First-principles data

Crystal, Space group, Case, Theory, Remark, Result
KLi2SeCl, "I4mm, #107", -, vdW-DF2, -, V/N 24.2 Å^3/atom
Ti2NbSn, Fm-3m, -, PBEsol, without LO-TO splitting, maximum zone-center phonon frequency (no LO-TO splitting) 253 cm⁻¹
MgSnGe2O6, "R3, #146", -, vdW-DF3-opt2, -, average electron effective mass 0.31 m_e
Ba2CaO3, C2/c, +2.4% shear strain between [001] and [010], PET-OMAD-S+D3(BJ) (machine-learned potential), -, energy relative to the unstrained structure 0.884 meV atom⁻¹; τ 0.625 GPa